DFT results

PET-OMat-S (machine-learned potential) gives ordered GaP0.6As0.4 (I-4m2, No. 119) a volume of 22.0 Å³ per atom.